DFT results

According to HSE06, substitutional Pr on the Na site in trigonal Na14Mg2Te9 in P-3 (site 6g at 0.02 0.35 0.09) (remark: further charges may be stable; 4f levels left out) has a (2+/1+) CTL above the VBM of 2.13 eV, a (2+/1+) CTL below the CBM of 0.90 eV, a (1+/0) CTL above the VBM of 2.94 eV and a (1+/0) CTL below the CBM of 0.09 eV. At the r²SCAN with HSE06 band edges level, O vacancy in Sb4O4(SO4)(OH)2 in Pca21 (site 4a at 0.12 0.49 0.59) (remark: further charges may be stable) shows a (2+/0) CTL above the VBM of 2.16 eV, a (2+/0) CTL below the CBM of 2.49 eV, a (0/2-) CTL above the VBM of 3.04 eV and a (0/2-) CTL below the CBM of 1.60 eV. According to HSE06, S vacancy in Y2ZnS4 in Pnma (site 8d at 0.17 0.52 0.25) (remark: further charges may be stable) has a (2+/0) CTL above the VBM of 2.10 eV and a (2+/0) CTL below the CBM of 1.28 eV. At the r²SCAN with HSE06 band edges level, an In-on-Cu antisite defect in chalcopyrite copper indium diselenide in I-42d (remark: further charges may be stable) shows a (2+/1+) CTL above the VBM of 0.74 eV, a (2+/1+) CTL below the CBM of 0.02 eV, a (1+/0) CTL above the VBM of 0.75 eV and a (1+/0) CTL below the CBM of 0.01 eV. According to DD-RSH-CAM, a F vacancy defect in orthorhombic MgGaF5 in C222_1 (site 8c at 0.2 0.1 1.0) (remark: further charges may be stable) has a (1+/0) CTL above the VBM of 9.69 eV, a (1+/0) CTL below the CBM of 3.16 eV, a (0/1-) CTL above the VBM of 9.83 eV and a (0/1-) CTL below the CBM of 3.02 eV. According to r2SCAN, the O–O complex (O_{i}–O_{i}) in α-alumina has a (2+/1+) CTL above the VBM of 0.27 eV, a (1+/0) CTL above the VBM of 0.69 eV and a (0/2-) CTL above the VBM of 3.23 eV. According to HSE06, Cl on O's site in Sn(SeO3)2 in P21/c (site 4e at 0.08 0.06 0.74) has a (1+/0) CTL above the VBM of 2.68 eV, a (1+/0) CTL below the CBM of 2.27 eV, a (0/1-) CTL above the VBM of 3.64 eV and a (0/1-) CTL below the CBM of 1.31 eV. At the HSE06 level, H at an interstitial site in antifluorite lithium oxide shows a (1+/1-) CTL above the VBM of 3.77 eV and a (1+/1-) CTL below the CBM of 2.88 eV.